Within DFT (PBEsol), trigonal SrBiSbO6 (space group P312, trigonal) is found to have a lowest ω_opt(Γ) (< 0 if imaginary) of 106.5 cm^-1, a mean high-frequency relative permittivity of 4.007 and an orientationally averaged refractive index in the long-wavelength limit of 2.002.

orthorhombic Au2GeP2 (space group Cmcm, orthorhombic) was studied in MACE-MPA-0 (machine-learned potential), where its lowest ω_opt(Γ) (< 0 if imaginary) equals -62.06 cm^-1.

orthorhombic Sc2InN3 (space group Immm, orthorhombic) was studied in PET-MAD-S 1.6 (machine-learned potential), where its lowest ω_opt(Γ) (< 0 if imaginary) equals 149.0 cm^-1.

Within DFT (PBEsol), trigonal Ga3P2As (space group P3m1, trigonal) (pressurized to 8 GPa) is found to have a lowest ω_opt(Γ) (< 0 if imaginary) of 53.47 cm^-1, a mean high-frequency relative permittivity of 10.81 and an orientationally averaged refractive index in the long-wavelength limit of 3.288.